DFT results

GGA-PBEsol gives In5NP3As (R3m) a GH of 28.85 GPa, a VRH Young's modulus of 75.97 GPa, a C11 of 110.2 GPa, a C12 of 49.83 GPa, a C13 of 42.67 GPa and a C33 of 132.0 GPa.